Calculated properties

Calculations on Cl substituting for Si at the (113) twin boundary in C54 TiSi2 (substituting for Si 1.8 Å from the boundary plane, one solute atom per 0.72 nm², with a the shortest axis and c the longest) with r²SCAN (remark: not checked against measurements) yield a bulk-to-segregation-site energy difference for the solute, substitutional in bulk TiSi₂ as reference (negative = exothermic segregation) of -0.37 eV.
Calculations on bis(acetylacetonato)dicarbonylruthenium adsorbed on a full inhibitor layer of (dimethylamino)trimethylsilane (bound by SiMe3(NMe2) + H* → SiC3H9* + C2H7N; 0.7 per nm²) on methyl-terminated amorphous SiO₂ with residual OH (2.8 Si-CH₃ and 1.4 OH per nm²), a model of SiOCH (1.45 nm² cell) with r2SCAN+rVV10 (remark: not checked against measurements; one patch of a glass that a learned potential made; the slab may have a lower form) yield a molecular E_ads, negative for exothermic adsorption of -0.96 eV.
Calculations on single tungsten atom on free-standing graphene with a C monovacancy under a 4% biaxial tensile strain with r2SCAN+rVV10 (remark: not checked against measurements; leaving the opening costs more) yield an energy barrier for passing through the monolayer from the landing site of 2.51 eV.
Calculations on a free-standing (111) film of 5 cation layers cut from polar orthorhombic (Pca21) Hf0.5Zr0.5O2 (polar axis c, Hf and Zr in alternate planes, with 1 H2O taken up on each face and 1 × (H⁺ taken off on the positive face and H⁺ added on the negative face) per 45 Å² cell) with r2SCAN+rVV10 (remark: not checked against measurements) yield a surface energy (mean of both faces, relative to the crystal and free H2O at 0 K) of 0.96 J/m², an E_rel w.r.t. monoclinic P21/c bulk and H₂O(g) at 0 K of 311.4 meV per cation, a bulk energy difference ΔE, parent phase minus monoclinic (P21/c) phase of 38.7 meV per cation and a ΔE_ads per cell for H₂O on the clean film (negative for exothermic adsorption) of -3.965 eV.
With r²SCAN, we obtain for polar o-Hf₀.₅Zr₀.₅O₂ with 6.25% of the cations replaced by Ga and 1.56% of the O sites left vacant as compensation (clamped to the polar phase's (001) plane at -1% biaxial strain, in its own lowest orientation, one quasi-random Hf15Zr15Ga2O63 cell) (remark: not checked against measurements) a total energy relative to the ferroelectric orthorhombic (Pca2_1) film of 0.0 meV per formula unit.
Calculations on an O atom (bonded to 3 In and 1 Zn at 2.10 to 2.18 Å) in low-density a-InGaZnO₄ model with ρ = 5.53 g·cm⁻³ (defect-free, quenched sample 3) with r2SCAN with semicore states (remark: such values missed their lab check; a learned potential made the glass; the sign means little, as η is near 1) yield a ¹⁷O NMR quadrupolar coupling parameter C_Q of -3.09 MHz.
With transition-state theory on rev-vdW-DF2//r2SCAN+rVV10, we obtain for the reaction RuO4 → RuO3* + O* at a full inhibitor layer of pyridine (bound by pyridine → pyridine*; 2.5 per nm²) on pristine Ru(0001) (1.57 nm² cell, gas at 10 Pa) (remark: not checked against measurements; an unconfirmed saddle; its electronic state is in doubt; other bonds change too; with estimated vibrations) a base-10 logarithm of the reverse rate coefficient in s⁻¹ at 250 °C of 10.1 and a log10 of the reactive sticking coefficient at 250 °C of 0.0.
Calculations on Y₂Cu₂In (P4/mbm, tetragonal) (r2SCAN structure) with HSE06 + Boltzmann transport with a constant mean free path (remark: the same calculation in r2SCAN missed its lab check) yield an apparent charge-carrier density from the modulus of the mean Hall constant at 295 K of 4.50 ×10²² cm⁻³ and a Hall-effect mobility at 295 K per nm of carrier mean free path of 1.02 cm2/V·s.
With r2SCAN+rVV10//rev-vdW-DF2, we obtain for the H₂O₂ adsorbate on Rh(111) (remark: the same calculation in rev-vdW-DF2 missed its lab check on binding energies; some starts fell apart, so it may be short-lived; the slab's lower magnetic state isn't used) a harmonic free energy of adsorption at 10 Pa and 200 °C of 0.31 eV, a harmonic free energy of adsorption at 10 Pa and 300 °C of 0.53 eV and a harmonic free energy of adsorption at 10 Pa and 400 °C of 0.75 eV.
Calculations on In₂O₃(111) (bixbyite, initially clean) + 20.3 H(ads) per nm² (1.78 nm² cell) with HSE06//r2SCAN+rVV10 (remark: a rebuilt layer, which a real surface needn't reach; electrons probably enter the slab's conduction band, so it's sensitive to the cell and method) yield an Ev of the slab's upper half relative to E_vac of -5.13 eV and an E_CBM − E_vac for the slab's top half of -2.40 eV.
With transition-state theory on ωB97M-V//r2SCAN+rVV10, we obtain for BCl3 adsorbed on H-capped silicon (100)-(2×1) surface, one H on each atom of the dimers (1.18 nm² cell) (remark: not checked against measurements) a base-10 logarithm of the rate constant for desorption of the intact molecule in s⁻¹ at 150 °C of 12.8.
Calculations on Ta adatom on a free-standing GaS monolayer containing a single top-layer S vacancy (where it lands from above) with r2SCAN+rVV10 (remark: this method missed its lab check) yield an out-of-plane position relative to the sheet centre plane of 2.74 Å.
With PBEsol on r2SCAN geometries, we obtain for interstitial Cu at the antiphase boundary on (110) in SiC (F-43m) (after sliding sideways from the ideal structure, charge +1) (remark: not checked against measurements; the reference site may not be converged) a segregation energy at the lowest-energy site in the fault (negative = bound) of 0.154 eV and a segregation energy at the lowest-energy site near the fault (negative = bound) of -0.027 eV.
Calculations on an ordered monolayer of the sulfonic acid C4H10O3S (R-SO3H → RSO3* + H*, R = butyl, H* on a surface anion) on bare α-Al2O3(0001) (5.11 molecules per nm², 1 per cell) with rev-vdW-DF2 (remark: not checked against measurements) yield a ΔE_rxn per molecule (vs uncoated surface + gas, negative if favourable) of -2.64 eV and a reaction energy per unit area relative to the uncoated surface and gas-phase molecules (negative = favorable) of -13.5 eV/nm².
With LAK + a Boltzmann-Landauer line model, we obtain for a polycrystalline θ-CuAl2 interconnect line with a 1 nm nonconducting liner (trench twice as deep as wide, 295 K, diffuse walls, grain length a third of the conductor's width) (remark: not checked against measurements; some of the line model's inputs missed their lab checks; the grain boundaries' resistance may not be converged) a resistance per unit length for a 12 nm wide trench of 1720 Ω/μm.
With ωB97M-V//ωB97X-D3(BJ), we obtain for the gas-phase dissociation Hf(CH2SiMe3)Cl3 → HfCl3 + CH2SiMe3 (remark: not checked against measurements) a BDE(0 K) of 3.59 eV.